Calculated properties

Compound	Space group	Theory	Remark	Energy of mixing from Rb2KAsF6 and Rb2KAsCl6 in the Fm-3m structure [meV/atom]
Rb2KAsCl5F	I4mm	r2SCAN	doubtful: the cell and its end members may not have kept one structure	-6.098